Computed values

crystal; symmetry; system; theory; result
PbBi; -; (010) film, about 13 Å thick (on the ordered crystal's own axes); GGA-PBE; electron work function 3.88 eV
Li2AgSn; Fm-3m; (110) surface, 8.9 Å film; LDA; theoretical band-gap energy 0.00 eV
ordered Ge₀.₂₅Si₀.₇₅O₂; P2/m, #10; Al_Ge, 1 of 4 replaced; PET-OMAD-S (machine-learned potential); substitution energy E_sub -2.67 eV
ordered Cd₀.₈Hg₀.₂Te; I4̄, #82; -; GGA-PBEsol; heat of formation -0.33 eV/atom
pyrite-type MgTe₂; -; As_Te, 1 of 16 replaced; GGA-PBE; "lattice constant a 7.069 Å; avg. dopant–NN distance (4 neighbors) 2.740 Å; ΔV/V (per-atom volumes) -1.522 %"
HfSnO₄; Cmmm, #65; -0.8% biaxial strain in the (010) plane, {110} in the parent tetragonal cell; GGA-PBE; "theoretical largest Eg near the Fermi energy 2.470 eV; theoretical energy of the lowest unoccupied state relative to the highest occupied state 2.470 eV"
TaWS4; P-3m1; neutral S-on-Ta antisite, 36-atom cell; PBE+D3(BJ); mean density of states in a window of roughly ±0.4 eV centred on EF 0.281 states/eV per atom
ordered Mg₀.₅Cd₀.₅S(112̄0) slab; R3m, #160; 6.1-Å-thick slab; r²SCAN; VBM depth below vacuum 6.28 eV